DFT results

crystal, case, method, remark, result
"Mo(110), with half a layer of O in threefold hollows (2×1)", "C atom (bonded to 2 H, C and Al, and to Mo of the surface) of intact adsorbed AlEt3, coverage 0.89 per nm²", r2SCAN on r2SCAN+rVV10 geometries, "at best metastable, as a reacted form is lower", "ground-state q_Bader(C) -0.64 e; final-state Bader charge of C, including the core-hole charge -1.31 e; adsorbate Bader electron gain in the core-hole state (overstates charge transfer) 0.52"
OH-terminated α-cristobalite SiO2(101) bearing 4.9 single Si–OH groups per square nanometer, "C atom (in a molecule with no bond to the surface; bonded to 2 H, C and Ru; one of 2 alike) of intact adsorbed (2,4-dimethylpentadienyl)(ethylcyclopentadienyl)ruthenium, coverage 0.61 × 10¹⁴ cm⁻²", r2SCAN on r2SCAN+rVV10 geometries, -, "ground-state q_Bader(C) -0.09 e; final-state Bader charge of C, including the core-hole charge -1.15 e; adsorbate Bader electron gain in the core-hole state (overstates charge transfer) 0.06; range of initial-state C 1s core-level shifts among like atoms (max − min) 0.14 eV"
clean (0001) surface of ruthenium, "C atom (in CH3; bonded to 3 H, and to 3 Ru of the surface) of reacted HfCp2Me2 (split into C11H13Hf (on Ru) and CH3 (on Ru)), coverage 0.99 × 10¹⁴ cm⁻²", r2SCAN on r2SCAN+rVV10 geometries, other products may be lower, "ground-state q_Bader(C) -0.46 e; final-state Bader charge of C, including the core-hole charge -1.20 e; adsorbate Bader electron gain in the core-hole state (overstates charge transfer) 0.75"
bare monoclinic HfO2(-111), "C atom (bonded to 2 O, and to O and Hf of the surface) of intact adsorbed CO2, coverage 0.76 per nm²", r2SCAN on r2SCAN+rVV10 geometries, -, ground-state q_Bader(C) 2.29 e